DFT results

1. (1 1 3) Cu7Au surface [No. 123]: r2SCAN+rVV10 workfunction 4.81 eV
2. NaTl-type LiZn [Fd-3m], (110) surface: PBEsol workfunction 3.82 eV
3. MgTa2N3 [P63/mcm], (11-22) surface: r2SCAN workfunction 3.87 eV
4. (1 0 7) Pd3Pt2 surface [No. 139]: r2SCAN workfunction 5.23 eV